First-principles data

gaseous Ta(SH)5⁻, doublet, anion of: pentakis(sulfanyl)tantalum by ωB97X-D3(BJ) -> center-to-ligand d_min(Ta–S) 2.402 Å, maximum centre-to-ligand Ta–S distance 2.442 Å, minimum S-Ta-S angle 86 deg, largest S–Ta–S bond angle 167 deg